DFT results

La2Pd (space group C2/m), species: H2 N2 O2 | r2SCAN | exothermicity of the H2 uptake reaction 2.14 eV per molecule | first-step gravimetric H2 capacity 0.52 % | exothermicity of the N2 uptake reaction 6.05 eV per molecule | first-step gravimetric N2 capacity 1.8 % | exothermicity of the O2 uptake reaction 12.18 eV per molecule | first-step gravimetric O2 capacity 6.2 %
CaNi4B (space group P6/mmm), species: H2 O2 | r2SCAN | exothermicity of the H2 uptake reaction 1.38 eV per molecule | first-step gravimetric H2 capacity 0.59 % | exothermicity of the O2 uptake reaction 11.60 eV per molecule | first-step gravimetric O2 capacity 4.7 %